Compound; Symmetry; Theory; Remark; Result
SrCa₂(OH)F₅; R3̄m; HSE06; -; calculated band gap 6.44 eV
Pb₁₇BiTi₆O₃₆; Cm; r2SCAN+rVV10; or more; "electron effective mass in the heaviest direction 50 mₑ; largest principal effective mass of holes 50 mₑ"
Bi₁₂ZnGa₁₁O₄₈; Cmmm; HSE06; -; volume per atom 11.7 Å^3/atom
(H₃O)₂(N₂O₅)(NO₃)₂; P1̄; r2SCAN+rVV10; -; formation energy per atom -0.56 eV/atom
Li₂H₄TeO₆; C2/m; HSE06; -; calculated band gap 5.22 eV
K8Sr8BiV7O32; P1; r2SCAN; -; B_0 57 GPa
FeSbO3; R-3; r2SCAN+U; -; "ρ_calc 4.69 g/cm³; energy above the convex hull of competing phases 31 meV atom⁻¹"
Lu₂YC; P3̄m1; r2SCAN+D4; -; "ρ_calc 7.97 g/cm³; energy above the convex hull of competing phases 18 meV atom⁻¹; density of states at the Fermi level 0.57 per eV per atom"